At the HSE06 at r2SCAN's lattice level, the (S$_{C}$–C$_{Si}$) defect complex in 4H-silicon carbide (space group #186) (4H polytype, charge state 0, point group Cs) shows an average distance between the defect C atom and 3 neighboring C atoms of 1.613 Å.